First-principles data

At the B3LYP level, tetragonal ordered HfGe0.5Si0.5O4 (space group No. 119) shows a calculated direct gap E_g,dir of 7.165 eV.